DFT results

We ran HSE06 on the (001) BaIn₄Ge₂ surface (P4₂/mnm) (6.7 Å thick film) and found that its workfunction is 3.85 eV. When the (101) surface of VW2Cr3 (P4/mmm) (11.2 Å film) is calculated with PBEsol, the workfunction is 4.08 eV.